DFT results

PBEsol predicts that the (11-20) surface of AuSnAs [P3m1] (9.8 Å film) has an E<sub>vac</sub> − E<sub>F</sub> of 4.64 eV.
r2SCAN predicts that a (010) slab of ordered Hf<sub>0.25</sub>Ti<sub>0.75</sub>Si [Pmc2<sub>1</sub>] (10.1-Å-thick slab) has an E<sub>vac</sub> − E<sub>F</sub> of 4.02 eV.
r2SCAN+D3(BJ)-ATM gives a (10-11) slab of Nb-Cu compound NbCu<sub>2</sub> [P6/mmm] (10.5-Å-thick slab) an E<sub>vac</sub> − E<sub>F</sub> of 4.36 eV.
PBEsol predicts that a (110) slab of ordered W<sub>0.5</sub>Mo<sub>0.5</sub>GeSi [P4/mmm] (9.2-Å-thick slab) has an E<sub>vac</sub> − E<sub>F</sub> of 4.42 eV.
r2SCAN gives the (311) surface of gamma′-Ni3Al [Pm-3m] (4.2 Å film) (remark: doubtful) an E<sub>vac</sub> − E<sub>F</sub> of 4.63 eV.
LDA predicts that a (001) slab of barium cobalt nitride (Ba<sub>2</sub>CoN<sub>2</sub>) [I4/mmm] (12.7-Å-thick slab) has an E<sub>vac</sub> − E<sub>F</sub> of 1.64 eV.
HISS gives a (101) slab of V-Rh compound V<sub>3</sub>Rh<sub>2</sub> [I4/mmm] (8.6-Å-thick slab) an E<sub>vac</sub> − E<sub>F</sub> of 4.24 eV.
r2SCAN+D3(BJ) gives a two-dimensional (2D) nanosheet of platinum niobium selenide (PtNb<sub>2</sub>Se<sub>6</sub>) [C2/m] (layer count 2) an E<sub>vac</sub> − E<sub>F</sub> of 5.23 eV.
SOGGA predicts that a (100) slab of ordered Ga<sub>0.7</sub>Al<sub>0.3</sub> [C2/m] (22.2-Å-thick slab) has an E<sub>vac</sub> − E<sub>F</sub> of 4.11 eV.
SG4 gives a (110) slab of Mg-Zn-Ga compound MgZnGa [C2/m] (11.1-Å-thick slab) an E<sub>vac</sub> − E<sub>F</sub> of 4.27 eV.
HSE06 predicts that a (10-11) surface slab of Ir-Sn compound Ir<sub>3</sub>Sn<sub>4</sub> (roughly 7 angstroms thick) has an E<sub>vac</sub> − E<sub>F</sub> of 4.35 eV.
r2SCAN+SOC predicts that a (110) slab of Y-Sc compound YSc<sub>4</sub> [I4/mmm] (9.3-Å-thick slab) has an E<sub>vac</sub> − E<sub>F</sub> of 2.78 eV.